Simulation summary

r²SCAN predicts that Ta2MoO6 (P42/mnm, #136) has a lowest optical phonon frequency of -63 1/cm.
r2SCAN+rVV10 gives LiCuGa2 (Fm-3m, #225) a magnetization M of 0.00 μ_B/atom.
Meep, on r2SCAN with the gap of HSE06 predicts that Sr6ScGa(BO3)6 (R-3, #148) has an extinction ratio of the wire-grid polariser at a wavelength of 193 nm of -0.1 dB and a wire-grid transmittance T at λ = 193 nm of 96 %.
a fit to the RPA's screening (on r2SCAN's bands) predicts that Na2BeSe2 (Ibam) has a range-separation parameter of 1.16 Å⁻¹.
r²SCAN gives Mg3GeN (Pm-3m, #221) a density ρ of 3.48 g/cm^3, an energy relative to competing phases of 100 meV atom⁻¹, a cohesive energy of 3.28 eV atom⁻¹ and a total DOS at the Fermi energy of 0.59 per eV per atom.
HSE predicts that Cs2RbTlCu4Ge4Se12 (P4cc, #103) has an E_f of -0.58 eV atom⁻¹.
HSE predicts that GaBr (gallium monobromide) (Cmcm, #63) has a calculated band gap of 1.71 eV.
r²SCAN predicts that TlCuZn2O4 (I-42m, #121) has an E_f of -1.03 eV atom⁻¹.